DFT results

At the PBEsol level, a (1 1 0)-oriented fct iron platinum surface (5.7 Å thick film) shows a mean nearest-neighbor separation of 2.625 Å, a slab thickness d between the centres of the outermost atoms of 3.739 Å and a shortest interatomic distance of 2.613 Å.
According to PBE, Y3Ti3Al2C2 (#99) has a D(E) averaged from about 0.4 eV below to about 0.4 eV above EF of 0.675 states/eV per atom.